{"compound": "monoclinic zirconium oxide", "system": "scandium substituting for zirconium neighboring chlorine substituting for oxygen, charge -1, spin 1/2, on the O site with 3 Zr at a mean 2.09 Å, about C1 symmetry, nucleus: Zr with 7 O at 2.05 to 2.30 Å, 5.6 Å from the atom with the most spin", "method": "HSE06", "remark": "hardly checked against measurements for such a metal; much of the isotropic part may be the PAW potential's error; the isotropic part is numerically unsure by about 3 MHz; the orbital term is left out, and may be large; the isotropic part lacks core polarization", "isotropic ⁹¹Zr HFCC [MHz]": -5.59}
{"compound": "HfZrO4", "space_group": "Pc", "system": "Mg on Hf's site next to Si on Hf's site, polar orthorhombic phase, Hf and Zr in alternate (001) planes, charge -1, spin 1/2, about C1 symmetry, nucleus: Zr with 7 O at 2.10 to 2.22 Å, 2.15 Å from the atom with the most spin", "method": "DD-PBE0 on HSE06 geometries", "remark": "this charge is never the stable one; the isotropic part is numerically unsure by about 3 MHz; the isotropic part lacks core polarization", "isotropic ⁹¹Zr HFCC [MHz]": 8.38}